| crystal | space group | system | functional | result |
|---|---|---|---|---|
| ZrSi | Cmmm | - | DFT (LDA) | DOS near EF (about ±0.2 eV) 0.483 states/eV per atom |
| HfZr₄N₅ (hafnium zirconium nitride) | I4/m | - | DFT-r2SCAN | DOS near EF (about ±0.2 eV) 0.336 states/eV per atom |
| epsilon-NTi₂ | P4₂/mnm | +3% uniaxial strain along [100], other dimensions held | r2SCAN+rVV10 | DOS near EF (about ±0.2 eV) 0.467 states/eV per atom |
| HPZn₂ | P-6m2 | - | DFT (LDA) | DOS near EF (about ±0.2 eV) 0.085 states/eV per atom |
| La-Pb compound LaPb₃ | Pm-3m | - | DFT-PBE | DOS near EF (about ±0.2 eV) 0.679 states/eV per atom; Hill shear modulus 15.68 GPa; aggregate Young's modulus Y (VRH) 42.09 GPa; c11 57.20 GPa; c12 37.98 GPa; c44 21.77 GPa |
| Fe-Pt-Ni compound FePtNi₆ | Pmm2 | -1.5% biaxial strain in the (001) plane | LDA (VWN) | DOS near EF (about ±0.2 eV) 1.290 states/eV per atom; near-EF spin polarization -69.96 %; maximum local spin moment 2.872 μB |
| LiAg₂Ge (lithium silver germanide) | Fm-3m | - | DFT-PBE | DOS near EF (about ±0.2 eV) 0.254 states/eV per atom; Fermi-surface average of vF 9.869 10⁵ m/s; Drude plasma energy ħω_p averaged over directions 6.247 eV; orientationally averaged ρλ figure of merit 12.51 10⁻¹⁶ Ω m² |
| Zr2Si | I4/mcm | +1.5% biaxial strain in the (001) plane | revPBE | DOS near EF (about ±0.2 eV) 0.492 states/eV per atom |
| AsAuCu₂Te₄ | P-42m | - | PBEsol+D3 | DOS near EF (about ±0.2 eV) 0.570 states/eV per atom |
| W₃MoC₄ (tungsten molybdenum carbide) | Amm2 | +0.75% uniaxial strain along [100] | LAK | DOS near EF (about ±0.2 eV) 0.136 states/eV per atom |
| Pd-Cu-Sn compound PdCu₅Sn₂ | Pm | -0.5% uniaxial strain along [100] | DFT-PBEsol | DOS near EF (about ±0.2 eV) 0.307 states/eV per atom; strain energy per atom 0.102 meV/atom; σ (uniaxial, tension positive) -0.599 GPa |
| TaPtGe (tantalum platinum germanide) | P4/nmm | - | DFT-PBE | DOS near EF (about ±0.2 eV) 0.673 states/eV per atom |
| GePd₂Si | P2₁ | on the lattice of Ni2GeSi | DFT-PBEsol | DOS near EF (about ±0.2 eV) 0.258 states/eV per atom |
| Gd₂AuSb₄ (gadolinium gold antimonide) | P-4m2 | - | DFT-PBEsol | DOS near EF (about ±0.2 eV) 0.527 states/eV per atom; near-EF spin polarization -17.26 %; maximum local spin moment 6.752 μB |
| AlAs₂B | C2/m | - | DFT (LDA) | DOS near EF (about ±0.2 eV) 0.110 states/eV per atom |
| TaNb2N3 | P-6m2 | +3% biaxial strain in the (0001) plane | DFT (LDA) | DOS near EF (about ±0.2 eV) 0.133 states/eV per atom |